## amorphous InGaZnO4 of low density (4.75 g/cm³), O atom (bonded to 1 In, 1 Ga and 2 Zn; 2.68 Å from the defect) at interstitial H (charge -1; as a hydroxyl; nearest metals In at 2.5 Å, Zn at 2.5 Å, In at 2.8 Å, Ga at 2.9 Å and In at 3.0 Å)
r2SCAN results
remark: such values missed their lab check; a learned potential made the glass; metals trap two of the electrons, and in HSE06 such forms are almost never as stable as charge +1
electric quadrupole coupling constant C_Q of the O-17 nucleus: 3.26 MHz
EFG asymmetry parameter η: 0.67